* wurtzite AlN [P63mc], Cd on Al's site, charge 0, spin 1/2, about C3v symmetry, nucleus: N with 4 Al at 1.91 to 1.92 Å, 5.22 Å from the atom with the most spin: PBEsol on HSE06 geometries isotropic ¹⁴N hyperfine coupling a 2.36 MHz, axial ¹⁴N hyperfine coupling b (A∥ = a + 2b) 0.80 MHz, quadrupole coupling eQVzz/h of ¹⁴N 0.17 MHz, net spin on the atom (in its Voronoi cell) 0.016 electrons